DFT results

At the r²SCAN level, a (11$\bar{2}$0)-oriented Pb3 Se2 Te1 surface (P$\bar{3}$m1, trigonal) (t$_{film}$ = 4.4 Å) shows a surface energy γ of 0.22 J/m^2. At the GGA-PBEsol level, the (100) surface of CoPtCu2 (I4/mmm) (3.6 Å film) shows a surface energy γ of 2.12 J/m^2. According to HSE, a (110)-oriented Hf1 O4 Zr1 surface (I4$_{1}$/amd, tetragonal) (t$_{film}$ = 7.1 Å) has a surface energy γ of 1.32 J/m^2. According to PET-MAD-S 1.6 (machine-learned potential), a (001)-oriented Al2 Mo1 O6 surface (P4$_{2}$/mnm, tetragonal) (t$_{film}$ = 8.6 Å) has a surface energy γ of 1.49 J/m^2. According to r²SCAN, a (110)-oriented Co1 Mn3 surface (Fm$\bar{3}$m, cubic) (t$_{film}$ = 4.0 Å) has a surface energy γ of 1.59 J/m^2. According to MACE-MPA-0 (machine-learned potential), a (11$\bar{2}$0)-oriented Al2 Ir1 La1 surface (R3m, rhombohedral) (t$_{film}$ = 10.9 Å) has a surface energy γ of 1.15 J/m^2. According to MS-B86bl, a (010)-oriented Au3 Cu1 Mg2 surface (Cmmm, orthorhombic) (t$_{film}$ = 20.2 Å) (remark: doubtful: it includes the strain energy of another functional's geometry) has a surface energy γ of 0.94 J/m^2. At the r²SCAN level, a (100)-oriented Ga1 N1 Sr1 surface (P4/nmm, tetragonal) (t$_{film}$ = 3.8 Å) shows a surface energy γ of 0.76 J/m^2.